Computed values

According to PBEsol, cubic Na3SbS4 has a low-frequency dielectric constant of 14.

According to DD-r2SCANH, monoclinic Ti2Nd2O7 (space group P21) (remark: 4f levels left out) has a computed energy band gap of 5.1 eV.

At the r2SCAN+rVV10 level, orthorhombic PtCs2Ge (space group Cmcm) shows a maximum plasma energy ħω_p of 2.09 eV and a plasma frequency ratio (largest/intermediate) of 2.5.

At the r2SCAN+D4 level, tetragonal PtS (space group P42/mmc) shows a conduction-band density of states effective mass of 1.15 m_e, a minimum energy separation to the next conduction band for states near the CBM of 0.84 eV, a smallest principal value of the conduction-band effective mass tensor of 0.65 m_e, a largest principal value of the conduction-band effective mass tensor of 1.21 m_e, an interband spacing to the next-higher band at the electron band edge of 0.84 eV and a hole density-of-states effective mass of 3.13 m_e.

At the PBE level, rhombohedral YbSbN2 (space group R-3m) shows a crystal density of 9.13 g/cc, an E_compound − E_competing phases of 445 meV atom⁻¹, an E_coh of 3.88 eV/atom and a Fermi-level density of states of 1.16 per eV per atom.

According to r2SCAN+rVV10, triclinic W4RbS8 (space group P-1) has a V/N of 23 A^3/atom.

At the HSE06 level, K2PtH6 (space group Fm-3m) shows a computed energy band gap of 4.9 eV.

According to r2SCAN, tetragonal AgBrF (space group P4/mmm) has a width of the transparency window above the lowest plasmon of 2.22 eV, a hyperbolic bandwidth of 0.00 eV, a chroma in the L*a*b* color space of 23, a CIELAB lightness of 87, an a* of -8 and a b* of 22.